Computed values

non-crystalline SiO₂ with 4.1 surface OH groups per square nanometer, reaction O-H* + SiCl4 → O-SiCl3* + HCl, 1.45 nm² cell, gas at 10 Pa
functional: transition-state theory on optB88-vdW//r2SCAN+rVV10
remark: r2SCAN+rVV10 missed its lab check on sticking probabilities; one patch of a glass that a learned potential made; the adsorbed and transition states count from slightly different forms of the surface; the slab has a lower form
log10 of the net turnover frequency in s⁻¹ at 150 °C, neglecting competing reactions: -6.6
log10 of the net turnover frequency in s⁻¹ at 250 °C, neglecting competing reactions: -5.5
log10 of the net turnover frequency in s⁻¹ at 350 °C, neglecting competing reactions: -4.6
log10 of the net turnover frequency in s⁻¹ at 450 °C, neglecting competing reactions: -4.0